First-principles data

- Bi2Ir2O7 pyrochlore, r2SCAN lattice parameters and atomic positions: r2SCAN meta-GGA specific Sharvin conductance, (001) plane 0.330 ×10¹⁵ S/m², specific Sharvin conductance, (110) plane 0.333 ×10¹⁵ S/m², specific Sharvin conductance, (111) plane 0.314 ×10¹⁵ S/m²
- ZnO, vacancy-vacancy pair (VO–VO), spin magnetic moments of 1 and 0 μB in charge states +3 and +2, respectively: HISS (remark: one charge is never the lowest (negative U); the pair isn't bound at some charges; such barriers missed their lab check, and real ones can be far lower) Marcus barrier for conduction-band electron capture by the +3 charge state 0.30 eV, classical hole-capture energy barrier from the crossing of the configuration-coordinate curves, initial charge +2 0.01 eV, Marcus barrier height for hole trapping at the defect with charge +2 0.01 eV
- amorphous InGaZnO4, O atom (bonded to 2 Ga and 1 Zn; 3.04 Å from the defect) at interstitial H (charge -1; as H on metal; nearest metals Zn at 1.7 Å, Zn at 1.7 Å, In at 2.6 Å, Ga at 3.3 Å and Zn at 3.3 Å): HSE06 on r²SCAN geometries (remark: such values missed their lab check; a learned potential made the glass; usually not the lowest form at this charge) ¹⁷O QCC (C_Q) 5.62 MHz
- OSG (SiCOH) with one methyl group per three Si atoms (modeled as Si30C10O55H30), reaction Si-O + NH3 → Si-NH2 + H-O of one molecule with one Si-O bond, for one representative 1.6 Å Si–O bond, attacked Si coordinated by 4 O, leaving O by 2 Si, Si–O–Si angle 153°: r²SCAN+rVV10 (remark: the glass is a bond-switching model; rough, as the saddle's unstable mode wasn't resolved) transition-state ΔZPE with respect to the free molecule and the bare glass 0.12 eV